formula  symmetry  system  functional  mean atomic volume [Å³/atom]
Mg2ZnO3  P-3m1, No. 164  -1% biaxial strain in the (0001) plane  GGA-PBEsol  11
LaHf2TaO8  I-4, No. 82  -  MACE-MPA-0 (machine-learned potential)  13
SnSi4C5  I-4m2  +1.5% biaxial strain in the (100) plane  PET-OMAD-S (machine-learned potential)  12
SnTiN2  R-3m, No. 166  at 5 GPa  PET-OMAD-S (machine-learned potential)  12